Compound, Symmetry, Theory, Remark, Result
Ag2Br3, "C2/m, no. 12", r2SCAN+rVV10, -, net moment 0.06 μB/atom
ordered Na1.5Li0.5PaS3, "C2/m, no. 12", DFT-r2SCAN, -, "electrons per atom (filled shells, Pa 6d) 2.4; electrons per atom (filled shells, Pa 5f) 1.8; band centre from the valence band top (filled shells, Pa 5f) -1.26 eV; electrons per atom (filled shells, S 3p) 4.8; band centre from the valence band top (filled shells, S 3p) -3.46 eV"
C34H26Co2N8O10, "P-1, no. 2", r2SCAN+rVV10 shifted to the HSE06 gap, -, refractive index at 589 nm (at 42° from c) 1.59; refractive index at 589 nm (at 52° from b) 1.78; refractive index at 589 nm (at 53° from a) 1.89
Li4RhGeO6, "C2, no. 5", DFT-r2SCAN, -, largest spin moment within a sphere 0.52 μB
Cs2VO(P2O7), Pnma, r2SCAN+U, -, bulk modulus 32 GPa
Y2Mg3Pt4, "P21/c, no. 14", DFT-r2SCAN, -, "electrons per atom (filled shells, Y 4d) 2.1; band centre from the Fermi level (filled shells, Y 4d) -3.00 eV; electrons per atom (filled shells, Pt 5d) 9.3; band centre from the Fermi level (filled shells, Pt 5d) -3.31 eV"
C9H12N2O6, "P1, no. 1", r2SCAN+rVV10, -, mean electron mass 11.00 m_e
PtAu2F6, "P21/c, no. 14", r2SCAN+rVV10, -, hole mass (along b) 0.82 m_e; hole mass (at 23° from [101]) 8.2 m_e; hole mass (at 3° from [10−1]) 30 m_e
Tl2Ce2MnS6, "C2/m, no. 12", r2SCAN+rVV10, -, "sizes of spin moments (with spin-orbit coupling, Ce) 0.15 μB; sizes of spin moments (with spin-orbit coupling, Mn) 4.29 μB; net spin moment (with spin-orbit coupling) 4.99 μB per formula unit"
Ba6Pd2Pt, Pnnm, DFT-r2SCAN, -, mean Bader basin volume (Ba) 44.0 Å³; mean Bader basin volume (Pd) 47.1 Å³; mean Bader basin volume (Pt) 45.7 Å³
Cs2AcBiS4, "P2/m, no. 10", r2SCAN+rVV10, -, field gradient Vzz (Bi) -2.81 ×10²¹ V/m²; field gradient's asymmetry (Bi) 0.99; quadrupole coupling size (Bi) 28.6 MHz; highest NQR line (Bi) 4.37 MHz; field gradient Vzz (Ac) 17.7 ×10²¹ V/m²; field gradient's asymmetry (Ac) 0.37
PrErCu2O2S2, P4mm, r2SCAN shifted to the HSE06 gap, -, refractive index at long wavelengths 2.50; electronic permittivity 6.23; refractive index at 589 nm 2.64; birefringence at long wavelengths 0.109; birefringence at 589 nm 0.149; onset of direct absorption at 1 per μm 2.67 eV
pyrochlore Sm2Tc2O7, -, DFT-HSE06, 4f levels left out, calculated band gap 2.84 eV
Mg3Pd2AuGa3, P-62m, DFT-r2SCAN, -, mean Bader charge (Mg) 1.60 e; mean Bader charge (Pd) -1.56 e; mean Bader charge (Au) -1.43 e; mean Bader charge (Ga) -0.08 e
Rb2NiPt2S4, "Fmmm, no. 69", r2SCAN+rVV10, -, nearest neighbours (Ni–S) 2.21 Å; nearest neighbours (Pt–S) 2.35 Å; nearest neighbours (Rb–S) 3.44 Å
KTl5Br6, "C2/m, no. 12", r2SCAN + spin-orbit coupling, -, valence spin splitting 0.00 meV; valence spin splitting coefficient α 0.00 eV Å; conduction spin splitting 0.00 meV; conduction spin splitting coefficient α 0.00 eV Å